Calculated properties

compound, symmetry, functional, remark, energy of mixing from Zr2WMo3 and Zr2WCr3 in the R-3m structure [meV/atom]
monoclinic Zr2WCrMo2, C2/m, DFT (LDA), doubtful: it includes the strain energy of another functional's geometry, 9.052